formula  symmetry  case  method  remark  result
reaction RuCp2* → Ru(cyclo[CCHCHCHCH])(Cp)* + H* on Ru(10-11)  -  -  rev-vdW-DF2  -  C–H distance in the transition state, breaking bond 1.55 Å; magnitude of the TS imaginary frequency with the slab atoms held fixed 872 cm-1; Q_ads^TS (Bader, net) -0.25 e; ZPE correction to the forward barrier -0.18 eV
[In(SO4)(H2O)5]+ in water  -  octahedral, singlet, ligand bound by 1 sulfuryl O; ligand, in any protonation state: sulfate  B3LYP-D4/C-PCM with no outer waters  -  distance from the most positive H to its bonded O atom 0.974 Å; zero point energy E_ZP 372.9 kJ/mol; CN of In 6
polar o-HfO2 with 3.12% of the cations replaced by Ba and 1.56% of the O sites left vacant as compensation  -  Hf31BaO63 SQS (one configuration), (111) film strained biaxially by +2%, collective polarization reversal with role reversal of polar and spacer layers  r2SCAN+rVV10  -  cell volume per cation at the saddle point 35.55 Å3; calculated energy gap (at the transition state) 4.61 eV
gas-phase electron-impact dissociative ionization GeH2(OH2) + e⁻ → H2O⁺ + GeH2 + 2e⁻  -  -  CCSD(T)//ωB97X-D3(BJ)  not checked against measurements  0 K thermochemical limit for the reaction 12.99 eV
gas-phase reaction Ni(allyl)Cp + SiH2Cl2 → NiHCp + SiHCl2CH2CHCH2  -  -  ωB97M-V//ωB97X-D3(BJ)  not checked against measurements; the saddle lies below the separated products  Δ‡H at 298 K (triplet PES, referenced to separated reactants) 71.8 kJ/mol
gas-phase DEA reaction NbOCl + e⁻ → NbCl + O⁻  -  -  PBE0-D3(BJ)//ωB97X-D3(BJ)  not checked against measurements  0 K thermochemical limit for the reaction 5.92 eV
α-phase Al2O3(0001) surface after hydroxylation, with an areal density of bridging OH of 15.3 nm⁻²  -  reaction O-HfCl3* + H2O → O-HfCl2(OH)* + HCl (co-reactant's ligand exchange; following O-H* + HfCl4 → O-HfCl3* + HCl; the grafted Hf is bonded to one O and two OH of the surface), 1.37 nm² supercell  ωB97M-V//r2SCAN+rVV10  r2SCAN+rVV10 missed its lab check on barriers  activation barrier from the adsorbed state 0.71 eV; transition-state energy relative to the separated reactants -0.02 eV; reverse activation energy from the adsorbed products 0.07 eV; energetic span of the reaction path, desorption included (largest rise from any state to a later one) 1.11 eV
O vacancy with added N near the amorphous Al2O3/amorphous InGaZnO4 interface  -  1.5 Å into the a-InGaZnO4 from interface 1  HISS  one site in one model; the glass itself may hold the carrier; includes a wider rearrangement of the stack; the same calculation in HSE06 missed its lab check  thermodynamic charge-state transition energy (+1/-1) measured from the valence band top of amorphous InGaZnO4 2.60 eV
reaction Ir(acac)3(g) + 69/2 O3(g) → Ir(s) + 15 CO2(g) + 69/2 O2(g) + 21/2 H2O(g)  -  acac: acetylacetonate  ωB97M-V with measured sublimation enthalpies  this method missed its lab check  reaction enthalpy at 298 K -139.85 eV
(0001) face of bare cobalt  -  ordered monolayer of the phosphonic acid C4H11O3P (R-PO(OH)2 → RPO3H* + ½ H2, R = butyl), molecules packed at 3.17 per nm², 1 to a cell  r2SCAN+rVV10 on rev-vdW-DF2 geometries  not checked against measurements; uncertain by about 0.2 μB  adsorbate-induced shift in the spin moment of the FM slab 0.5 μB per molecule
bare copper(111)  -  reaction HfCp(NMe2)3 → Hf(NMe2)3* + C5H5* (HfCp(NMe2)3 = (cyclopentadienyl)tris(dimethylamido)hafnium), surface cell area 0.88 nm²  rev-vdW-DF2//r2SCAN+rVV10  r2SCAN+rVV10 missed its lab check on barriers; a lower path may exist; crowded by its periodic images  E_a from the adsorbed state 1.06 eV; transition-state energy relative to the separated reactants 0.26 eV
tetragonal Pb3Ba5  #140  r²SCAN geometry  r2SCAN + Boltzmann transport with a constant relaxation time  this method missed its lab check on Hall coefficients for a constant mean free path; the structure isn't fully relaxed; its Fermi surface is small, so slight doping could change this greatly; so anisotropic that a polycrystal's value can lie far from the mean  ordinary Hall coefficient for B ∥ a and ω_cτ ≪ 1 at 295 K (R_H < 0 for electrons) -107 ×10⁻¹⁰ m³/C; low-field ordinary Hall coefficient R_H at 295 K for B ∥ c 148 ×10⁻¹⁰ m³/C; ordinary R_H at 295 K (low-field limit, directional average, negative if electron-like) -22.1 ×10⁻¹⁰ m³/C